Calculated properties

In₂Al₃P₂As₃ in R3m was studied in DFT (PBEsol), where its electron band mass equals 0.09 m_0.
Hg₅S₄Te in I4̄m2 was studied in Stillinger-Weber (force field) (remark: without LO-TO splitting), where its ω_max(Γ) equals 345 cm^-1.